DFT results

[transition-state theory on rev-vdW-DF2//r2SCAN+rVV10] amorphous SiO2 with 4.1 OH per nm², reaction O-H* + acetone → O-(acetone·H)*, 1.45 nm² cell, gas at 10 Pa (remark: this method missed its lab check on sticking probabilities; one patch of a glass that a learned potential made; the product can fall back, so it assumes a further step that takes 1 s; the slab has a lower form): common logarithm of the net per-site reaction rate in s⁻¹ at 150 °C, competition from other reactions ignored = -10.2, common logarithm of the net per-site reaction rate in s⁻¹ at 250 °C, competition from other reactions ignored = -11.0, common logarithm of the net per-site reaction rate in s⁻¹ at 350 °C, competition from other reactions ignored = -11.6, common logarithm of the net per-site reaction rate in s⁻¹ at 450 °C, competition from other reactions ignored = -12.0